First-principles data

[PBEsol] tetragonal Ba3Ru2O7 (barium ruthenium oxide) (I4/mmm): lattice constant c = 21.32 Å, density = 7.252 g/cm³, mean distance to the nearest neighbour = 2.170 Å